Computed values

Compound, Case, Theory, Remark, Result
Si(100)-(2×1):H with one H per dimer atom, "etch step (*Si)2(*SiH)SiH + HCl(g) → (*Si)2SiHCl + *SiH2 (HCl breaking the Si-Si dimer bond; biaxially strained by -2%), 1.14 nm² supercell", transition-state theory on r2SCAN+rVV10, this method missed its lab check on barriers, "log10 of the rate of crossing the barrier in s⁻¹ (from the gas at 1 Torr, per free site, 25 °C) -16.9; log10 of the rate of crossing the barrier in s⁻¹ (from the gas at 1 Torr, per free site, 250 °C) -8.3; log10 of the rate of crossing the barrier in s⁻¹ (from the gas at 1 Torr, per free site, 600 °C) -3.5; log10 of the rate constant of crossing the barrier in s⁻¹ (from the adsorbed state, 25 °C) -10.3"
α-cristobalite SiO2(101) with 4.9 single Si-OH groups per nm², "reaction O-HfI3* + H2O → O-HfI2(OH)* + HI (co-reactant's ligand exchange; following O-H* + HfI4 → O-HfI3* + HI; the grafted Hf is bonded to one O and one OH of the surface), surface cell area 1.63 nm²", transition-state theory on RPBE//r2SCAN+rVV10, r2SCAN+rVV10 missed its lab check on barriers; the products lie above the transition state, "log10 of the rate of crossing the barrier in s⁻¹ (from the gas at 1 Torr, per free site, 200 °C) 1.4; log10 of the rate of crossing the barrier in s⁻¹ (from the gas at 1 Torr, per free site, 300 °C) 1.6; log10 of the rate of crossing the barrier in s⁻¹ (from the gas at 1 Torr, per free site, 400 °C) 1.8; log10 of the rate constant of crossing the barrier in s⁻¹ (from the adsorbed state, 100 °C) 2.3; log10 of the rate constant of crossing the barrier in s⁻¹ (from the adsorbed state, 200 °C) 4.6; log10 of the rate constant of crossing the barrier in s⁻¹ (from the adsorbed state, 300 °C) 6.1"
Si0.5Ge0.5(100)(2×1) with two H per dimer (one on each atom), "etch step (*Ge)(*GeH)(*Si)SiH + HCl(g) → (*GeH)(*Si)SiHCl + *GeH (HCl breaking the Si-Ge back bond), Si site, nearest neighbors before the step: H 1.49 Å, Si 2.36 Å, Ge 2.40 Å, Ge 2.45 Å, bond broken: 2.40 Å, cell area: 1.22 nm²", transition-state theory on HSE06-D3(BJ)//r2SCAN+rVV10 with a ωB97M-V cluster correction, r2SCAN+rVV10 missed its lab check on barriers; a lower path may exist; one random arrangement of the alloy, "log10 of the rate of crossing the barrier in s⁻¹ (from the gas at 1 Torr, per free site, 25 °C) -19.4; log10 of the rate of crossing the barrier in s⁻¹ (from the gas at 1 Torr, per free site, 250 °C) -9.7; log10 of the rate of crossing the barrier in s⁻¹ (from the gas at 1 Torr, per free site, 600 °C) -4.4; log10 of the rate constant of crossing the barrier in s⁻¹ (from the adsorbed state, 25 °C) -13.5; log10 of the rate constant of crossing the barrier in s⁻¹ (from the adsorbed state, 250 °C) -2.6"
otherwise H-terminated AlN(0001), "reaction GaH(g) + NH2* → NH(GaH2)* (insertion in a surface bond) at a surface Al atom, H adatoms at 0.75 per surface atom, one of them on an adjacent Al, 1.00 nm² cell", transition-state theory on ωB97M-V//r2SCAN+rVV10, not checked against measurements; a lower path may exist; the surface rearranged as it relaxed, "log10 of the rate of crossing the barrier in s⁻¹ (from the gas at 1 Torr, per free site, 1100 °C) 0.1; log10 of the rate of crossing the barrier in s⁻¹ (from the gas at 1 Torr, per free site, 1350 °C) 0.6; log10 of the rate of crossing the barrier in s⁻¹ (from the gas at 1 Torr, per free site, 1600 °C) 1.0; log10 of the rate constant of crossing the barrier in s⁻¹ (from the adsorbed state, 1100 °C) 2.1; log10 of the rate constant of crossing the barrier in s⁻¹ (from the adsorbed state, 1350 °C) 3.9; log10 of the rate constant of crossing the barrier in s⁻¹ (from the adsorbed state, 1600 °C) 5.2"
clean TiO2(110) (rutile), "etch step COF2(g) → COF (on 1 O) + F (on 1 Ti) (COF2 breaking its C-F bond), surface unit cell of 1.15 nm²", transition-state theory on HSE06-D3(BJ)//r2SCAN+rVV10, not checked against measurements; sensitive to the slab's thickness, "log10 of the rate of crossing the barrier in s⁻¹ (from the gas at 1 Torr, per free site, 25 °C) -3.9; log10 of the rate of crossing the barrier in s⁻¹ (from the gas at 1 Torr, per free site, 250 °C) -1.8; log10 of the rate of crossing the barrier in s⁻¹ (from the gas at 1 Torr, per free site, 600 °C) -0.5; log10 of the rate constant of crossing the barrier in s⁻¹ (from the adsorbed state, 25 °C) -2.6; log10 of the rate constant of crossing the barrier in s⁻¹ (from the adsorbed state, 250 °C) 3.7; log10 of the rate constant of crossing the barrier in s⁻¹ (from the adsorbed state, 600 °C) 7.0"
otherwise H-passivated 4H-SiC(0001) surface with bilayer-high steps, "reaction SiH4(g) → SiH3* + H* (dissociative adsorption; SiH3 goes to the C atom and H to the Si atom) at an atom of a step's edge and a top atom bonded to it (bare C and bare Si), surface cell area 2.62 nm²", transition-state theory on ωB97M-V//r2SCAN+rVV10, r2SCAN+rVV10 missed its lab check on barriers, "log10 of the rate of crossing the barrier in s⁻¹ (from the gas at 1 Torr, per free site, 1100 °C) 3.2; log10 of the rate of crossing the barrier in s⁻¹ (from the gas at 1 Torr, per free site, 1350 °C) 3.2; log10 of the rate of crossing the barrier in s⁻¹ (from the gas at 1 Torr, per free site, 1600 °C) 3.2; log10 of the rate constant of crossing the barrier in s⁻¹ (from the adsorbed state, 1100 °C) 10.7; log10 of the rate constant of crossing the barrier in s⁻¹ (from the adsorbed state, 1350 °C) 10.8"
(0001) surface of β-Si3N4 with 6.0 NH2 nm⁻² and 6.0 NH nm⁻², "etch step (*N)2(*NH)Si(NH2) + FNO(g) → (*N)2(*NH)SiF + NH2(NO)(g) (FNO replacing NH2), surface unit cell of 1.50 nm²", transition-state theory on HSE06-D3(BJ)//r2SCAN+rVV10, r2SCAN+rVV10 missed its lab check on barriers; a lower path may exist, "log10 of the rate of crossing the barrier in s⁻¹ (from the gas at 1 Torr, per free site, 25 °C) -9.6; log10 of the rate of crossing the barrier in s⁻¹ (from the gas at 1 Torr, per free site, 250 °C) -5.3; log10 of the rate of crossing the barrier in s⁻¹ (from the gas at 1 Torr, per free site, 600 °C) -2.9; log10 of the rate constant of crossing the barrier in s⁻¹ (from the adsorbed state, 25 °C) -0.6; log10 of the rate constant of crossing the barrier in s⁻¹ (from the adsorbed state, 250 °C) 4.5"
"fluorinated m-HfO2(-111), F areal density 18.3 × 10¹⁴ cm⁻²", "ligand transfer F* + SiCl4 → Cl* + SiFCl3, which hands Cl to a top Hf atom (originally bonded to 5 F and 3 O; already with 2 Cl in place of as many F; already 2.8 Å from its original site), surface unit cell of 1.31 nm²", transition-state theory on HSE06-D3(BJ)//r2SCAN+rVV10, "r2SCAN+rVV10 missed its lab check on barriers; a higher saddle may lie on the way; the barrier may be largely the molecule's release from another site; the starting surface has a lower form; the surface is metastable, as it has a lower form", "log10 of the rate of crossing the barrier in s⁻¹ (from the gas at 1 Torr, per free site, 150 °C) -5.6; log10 of the rate of crossing the barrier in s⁻¹ (from the gas at 1 Torr, per free site, 250 °C) -4.4; log10 of the rate of crossing the barrier in s⁻¹ (from the gas at 1 Torr, per free site, 350 °C) -3.6; log10 of the rate constant of crossing the barrier in s⁻¹ (from the adsorbed state, 150 °C) -1.4; log10 of the rate constant of crossing the barrier in s⁻¹ (from the adsorbed state, 250 °C) 1.1; log10 of the rate constant of crossing the barrier in s⁻¹ (from the adsorbed state, 350 °C) 2.8"